DFT results

Compound, Space group, Functional, Rigidity modulus [GPa], Elastic modulus (E) [GPa]
MgCs₃F₅, "I4/mcm, no. 140", r²SCAN, 12, 32